First-principles data

gaseous NbF5(NHMe2) (name: (dimethylamine)pentafluoroniobium) was studied in binary-encounter-Bethe (BEB) theory on G0W0 levels//ωB97X-D3(BJ) (remark: not checked against measurements), where its total electron impact ionisation cross-section at 12 eV equals 0.000250 Å², its total electron impact ionisation cross-section at 15 eV equals 0.361 Å², its total electron impact ionisation cross-section at 20 eV equals 3.39 Å², its total electron impact ionisation cross-section at 30 eV equals 8.97 Å², its total electron impact ionisation cross-section at 50 eV equals 14.7 Å² and its total electron impact ionisation cross-section at 70 eV equals 16.9 Å².
Within r2SCAN+rVV10, an N atom (bonded to H and 2 C, and to Hf of the surface) of intact adsorbed HNMe2 on clean m-HfO2(001) (coverage 0.95 per nm²) (remark: the surface is metastable, as it has a lower form) is found to have a r(N-H) of 1.02 Å, a d_min(N–C) of 1.47 Å, a largest bonded N–C distance of 1.48 Å, a distance from adsorbate N to the bonded surface Hf atom of 2.33 Å and a vertical distance above the highest heavy atom of the adsorbate-free surface of 1.5 Å.
A surface Ta atom (bonded to 10 Ta, and to 2 C and Mo of the adsorbate; level with the adsorbate-free surface's top heavy atom; one of 2 alike) beside intact adsorbed Mo(CO)6 on bare (110)-oriented tantalum surface (coverage 0.81 per nm²) was studied in r2SCAN on r2SCAN+rVV10 geometries, where its ground-state q_Bader(Ta) equals 0.76 e and its Bader charge on core-ionised Ta, counting the hole's positive charge equals -0.01 e.
Within harmonic transition-state theory on RPBE//rev-vdW-DF2, cleavage of Si3H8* into SiH3SiH2SiH2* + H* on a Mo3Si(110) slab terminated by Si and pre-covered by 3.0 CO per nm² (1.35 nm² cell) is found to have a log10 of the reverse rate coefficient in s⁻¹ per surface site at 300 °C, for unit coverages of the reacting species of 11.8 and a log10 of the reactive sticking coefficient at 300 °C, neglecting site blocking by the layer of -0.3.
the reaction 1/2 [ScBr3]2(g) + 4 SiH4(g) → ScSi(s) + 3 SiH3Br(g) + 7/2 H2(g) was studied in ωB97M-V with measured sublimation enthalpies and rev-vdW-DF2's formation energy of the solid (remark: this method missed its lab check), where its ΔH_rxn(298 K) equals 0.97 eV.
Within r2SCAN+rVV10, the band of the bend of CH bonded to two C and two Mo (mixed with the C-C stretch of CH bonded to two C and two Mo; C-C stretch of CH bonded to two C and Mo; the 5th highest in wavenumber of 7 such; one mode per cell) at the reacting site before the step C5H5* + H* → CpH (earlier: CpH dissociates at a bond to H) on Mo(110) with no preadsorbed species (1.1 nm² cell) (remark: not checked against measurements) is found to have an infrared band strength per cell for out-of-plane polarisation of 3.8 km/mol.
P at the Σ3 (112)[1-10] symmetric tilt grain boundary (coherent twin) in bcc W (substituting for W, 2.71 solute atoms per nm²) was studied in PBEsol + Landauer transport (remark: the same calculation in r2SCAN missed its lab check on pure metals' clean boundaries; may not be converged), where its impurity-induced excess boundary resistance (resistance × area) equals 0.359 fΩ m², its resistance-area product equals 1.32 fΩ m², its average electron reflection coefficient equals 54.9 % and its conductance per area from the Landauer formula equals 0.4155 ×10¹⁵ S/m².
Within PBE0-D3(BJ)/SMD//B3LYP-D4, NH3 attack on a Si(OSiH3)3-OH cluster representing SiO2 with Si–O bond rupture in aqueous medium (3 further explicit waters, etchant at 1 mol/L, associative path) (remark: this method missed its lab check) is found to have a G(reactant complex) − G(separated reactants) at 25 °C of 15.8 kJ/mol, a free energy of the second transition state (2 hydrogen transfers) with respect to the isolated reactants at 25 °C of 123.5 kJ/mol, a Gibbs free energy change from the separated reactants to the second intermediate, an adduct, at 25 °C of 125.5 kJ/mol and a ΔG(TS3, H transfer) vs. separated reactants at 25 °C of 127.9 kJ/mol.
Within r2SCAN+rVV10, the band of the bend of OH bonded to Hf and Zn (the lower in wavenumber of 2 such; one mode per cell) at the reacting site after the step O-H* + HfCl4 → O-HfCl3* + HCl on OH-terminated wurtzite ZnO(0001) (5.6 bridging OH nm⁻²) (1.1 nm² cell) (remark: not checked against measurements; the slab has an unscreened polarization field; the product may have lower forms) is found to have an infrared band strength per cell for out-of-plane polarisation of 0.6 km/mol.
The reaction OMe* → H2C=O* + H* (ligand's decomposition on a metal; following MeOH → OMe* + H) on bare Ir(111) facet (1.02 nm² cell) was studied in transition-state theory on rev-vdW-DF2//r2SCAN+rVV10, where its base-10 logarithm of the barrier-crossing rate constant in s⁻¹ at 100 °C equals 11.0, its base-10 logarithm of the barrier-crossing rate constant in s⁻¹ at 200 °C equals 11.3, its base-10 logarithm of the barrier-crossing rate constant in s⁻¹ at 300 °C equals 11.6 and its base-10 logarithm of the barrier-crossing rate constant in s⁻¹ at 400 °C equals 11.8.
Within HSE06 on r2SCAN geometries, an O atom (bonded to 2 Ga and 1 Zn; 3.14 Å from the defect) at an O vacancy (charge +2; the missing O was bonded to 3 Ga; nearest metals Ga at 1.9 Å, Ga at 2.1 Å, Ga at 2.4 Å, Ga at 3.3 Å and Ga at 3.3 Å) in amorphous In-Ga-Zn oxide (In:Ga:Zn = 1:3:2) (remark: such values missed their lab check; a learned potential made the glass; includes a lasting rearrangement of the glass) is found to have a ¹⁷O quadrupolar coupling constant C_Q of 5.70 MHz.
Manganese replacing boron (Mn(B)) in c-BN (net spin 4 μB at charge 0 and 5 μB at charge -1) was studied in DFT (r2SCAN) (remark: such energies were too low in their lab check), where its photon energy of vertical emission on electron capture at charge 0, if radiative equals 1.88 eV, its vertical photoionization energy for electron emission from charge state -1 equals 2.92 eV, its vertical transition energy for radiative hole capture, initial charge state -1 equals 2.08 eV and its vertical photoionisation energy for hole release from charge state 0 equals 3.12 eV.